First-principles data

crystal & symmetry & case & theory & calculated band gap [eV] \\
\hline
Ca2SnTe3 & Immm & -1% uniaxial strain along [010] & DFT-HSE06 & 1.54 \\
La6P4TeSe & C2/m & - & DFT-HSE06 & 0.00 \\